Computed values

* TiN (100), bare, reaction [C2H3O2]* + Mo(MeCp)(CO)2(NO) → [C2H3O2]Mo(MeCp)(CO)(NO)* + CO (Mo(MeCp)(CO)2(NO) = dicarbonyl(methylcyclopentadienyl)(nitrosyl)molybdenum) at a full inhibitor layer of acetic acid (bound by AcOH → C2H3O2* + ½ H2; 5.6 per nm²), 10 Pa gas pressure, 1.78 nm² cell: transition-state theory on rev-vdW-DF2//r²SCAN+rVV10 (remark: not checked against measurements; a higher saddle may lie on the way; an unconfirmed saddle; other bonds change too; with estimated vibrations) log10(k_rev/s⁻¹) at 250 °C 9.6, lg of the reactive collision probability at the surface at 250 °C -27.0